PBEsol on rescaled r2SCAN geometries gives the N-O pair (interstitial N and interstitial O) in Cu (Fm-3m) (108-site supercell) (remark: not checked against measurements; may not be converged with the k-mesh; only an order of magnitude, with no vibrational entropy) a common logarithm of the equilibrium pair formation constant at 100 °C (pairs over the product of unbound solutes, each normalised per host atom, at infinite dilution) of 2.0 and a common logarithm of the equilibrium pair formation constant at 400 °C (pairs over the product of unbound solutes, each normalised per host atom, at infinite dilution) of 1.8.